With r²SCAN+rVV10 with HSE06 band edges, we obtain for Im-3m Li(111) on R-3c Ga2O3(0001) (remark: this method failed a lab check: a barrier's change between two metals on one substrate) a barrier height Φ_Bn of 0.321 eV and a barrier height Φ_Bp of 4.31 eV.
Calculations on WN(101̄0) (P6̄m2) deposited on InPS₄(100) (I4̄) with r²SCAN+rVV10 with HSE06 band edges (remark: this method failed a lab check: a barrier's change between two metals on one substrate) yield a barrier height Φ_Bn of 1.23 eV and a barrier height Φ_Bp of 2.24 eV.
Calculations on a WSi₂(110) contact to 1L-WS₂ with r²SCAN+rVV10 with HSE06 band edges (remark: this method failed a lab check: a barrier's change between two contacts, against spectra) yield a barrier height Φ_Bn of 0.525 eV and a barrier height Φ_Bp of 1.54 eV.
Calculations on Ca(100) (Fm3̄m) deposited on MgO(100) (Fm3̄m), lattice match 2 with r²SCAN+rVV10 with HSE06 band edges (remark: this method failed a lab check: a barrier's change between two metals on one substrate) yield a barrier height Φ_Bn of 1.98 eV and a barrier height Φ_Bp of 4.71 eV.
Calculations on Fm-3m VN(100) on P31c Ge3N4(10-10) with r²SCAN+rVV10 with HSE06 band edges (remark: this method failed a lab check: a barrier's change between two metals on one substrate) yield a barrier height Φ_Bn of 1.62 eV and a barrier height Φ_Bp of 2.21 eV.
Calculations on C(0001) (P6₃/mmc) deposited on SrN₂O₆(111) (Pa3̄) with r²SCAN+rVV10 with HSE06 band edges (remark: this method failed a lab check: a barrier's change between two metals on one substrate) yield a barrier height Φ_Bn of 0.696 eV and a barrier height Φ_Bp of 5.09 eV.
Experimentally, Co on Ge has a Schottky barrier for electrons of 0.5 eV (300 K, n-type). With r²SCAN with HSE06 band edges, we obtain for the Co/Ge(110) interface a barrier height Φ_Bn of 0.627 eV and a barrier height Φ_Bp of 0.0260 eV.
Calculations on Ho on AlP(110) with r²SCAN with HSE06 band edges (remark: this method failed a lab check: a barrier's change between two contacts on one III–V crystal; this method failed a lab check: a barrier's change between two nitrides or other such compounds on Si or Ge; 4f levels left out) yield a barrier height Φ_Bn of 0.393 eV and a barrier height Φ_Bp of 1.86 eV.